Simulation summary

Q: What does r²SCAN give for Ca2Ni4PdAs3 (space group P-4m2, No. 115)?
A: The electrons per atom (filled shells, Ni 3d) is 8.9, the band centre from the Fermi level (filled shells, Ni 3d) is -1.89 eV, the electrons per atom (filled shells, Pd 4d) is 9.4, the band centre from the Fermi level (filled shells, Pd 4d) is -3.14 eV, the electrons per atom (filled shells, As 4s) is 1.7 and the band centre from the Fermi level (filled shells, As 4s) is -11.91 eV.

Q: What does r²SCAN give for ThCr2Si2-type SrCo2Si2?
A: The nearest neighbours (Co–Si) is 2.24 Å and the nearest neighbours (Sr–Si) is 3.20 Å.

Q: What does r²SCAN give for SrZrTiIr2 (space group I-4m2, No. 119)?
A: The electrons per atom (filled shells, Zr 4d) is 3.1, the band centre from the Fermi level (filled shells, Zr 4d) is -2.64 eV, the electrons per atom (filled shells, Ti 3d) is 2.8, the band centre from the Fermi level (filled shells, Ti 3d) is -2.06 eV, the electrons per atom (filled shells, Ir 5d) is 8.1 and the band centre from the Fermi level (filled shells, Ir 5d) is -3.06 eV.

Task: estimate the r²SCAN result for La2IrAgGe4 (space group Amm2, No. 38).
Answer: calculated band gap 0.00 eV